Q: What does r²SCAN give for KRbCsSb (No. 216)?
A: The lowest optical phonon frequency at Γ (imaginary shown as negative) is 48.72 1/cm, the average lattice thermal conductivity at 300 K is 0.363 W/(m K) and the isotopically pure lattice thermal conductivity κ_pure at 300 K, averaged over x, y and z is 0.363 W/(m K).

Q: What does HSE06 give for InSc3N2As2 (P3m1) (remark: doubtful)?
A: The theoretical energy gap is 0.21 eV.

Task: estimate the r²SCAN result for Zn2LaSb (No. 123).
Answer: electronic density of states near the Fermi level (within about 0.2 eV) 0.428 states/eV per atom and average vF 6.220 10⁵ m/s

Q: What does r²SCAN give for GeSiS4 (I-4)?
A: The lattice parameter a is 5.607 Å, the length of lattice vector c is 8.849 Å, the volumetric mass density is 2.733 g/cc and the average nearest-neighbor distance ⟨dNN⟩ is 2.148 Å.

Task: estimate the r²SCAN result for PtNiSi4 (R-3m).
Answer: electronic density of states near the Fermi level (within about 0.2 eV) 0.299 states/eV per atom, Drude ħω_p (rms average over x, y and z) 5.349 eV, basal-plane Drude plasma energy ħω_p 5.598 eV, Drude plasma frequency for light polarized along c 4.812 eV, ρ0λ averaged over transport directions 13.46 10⁻¹⁶ Ω m² and ρλ figure of merit for basal-plane transport 11.95 10⁻¹⁶ Ω m²

Task: estimate the PET-OMat-S (machine-learned potential) result for Co2AgTa (No. 123).
Answer: ΔHf 0.02 eV per atom

Task: estimate the GGA-PBEsol result for Al5InAs3Sb3 (No. 156).
Answer: V/N 26.8 Å³/atom

Q: What does r²SCAN give for ZnBeTeSe (No. 1)?
A: The direction-averaged optical dielectric constant is 6.737 and the static refractive index n(0) averaged over directions is 2.596.

Task: estimate the r²SCAN result for Zn2BeSeTeS (No. 8).
Answer: V/N 21.6 Å³/atom

Task: estimate the HSE06 result for ZrSi2-type hafnium digermanide ((001) in-plane biaxial strain of +1.5%, no out-of-plane cell relaxation).
Answer: electronic density of states near the Fermi level (within about 0.2 eV) 0.252 states/eV per atom, E(ε) − E(0) 6.444 meV/atom and ⟨σ∥⟩ (tension positive) 3.813 GPa

Task: estimate the LDA result for L12 Ir3Ti (No. 221) ((001) biaxial strain, ε = +1%).
Answer: electronic density of states near the Fermi level (within about 0.2 eV) 0.652 states/eV per atom, average vF 5.068 10⁵ m/s, E(ε) − E(0) 4.062 meV/atom and ⟨σ∥⟩ (tension positive) 4.664 GPa

Q: What does HSE06 give for CrBa2SbO6 (No. 225) ((111) biaxial strain, ε = -0.75%)?
A: The magnetization M is 0.30 μB/atom.